| formula | system | functional | remark | shortest Al–O bond [angstrom] | d_max(Al–O) [angstrom] | length of the Al–H bond [angstrom] |
|---|---|---|---|---|---|---|
| clean α-Al₂O₃(0001) | surface Al atom (bonded to 3 O and H; 0.4 Å above the adsorbate-free surface's top heavy atom) beside intact adsorbed SiH3Cl, adsorbate coverage of 0.73 per nm² | r2SCAN+rVV10 | partly dissociated, with a bond stretched by over 18%; at best metastable, as a reacted form is lower; a bond of the surface opens | 1.68 | 1.84 | 1.70 |